Calculated properties

In3Al2PAs4 [R3m, rhombohedral]
functional: r²SCAN
lowest Γ-point phonon frequency excluding acoustic modes (imaginary reported as negative): 36.07 1/cm